When GeSb4Se4 (space group P-3m1) is calculated with HSE06 with spin-orbit coupling, the band gap by HSE06 with spin-orbit coupling is 0.20 eV and the inversion energy by HSE06 (negative if inverted) is -0.75 eV.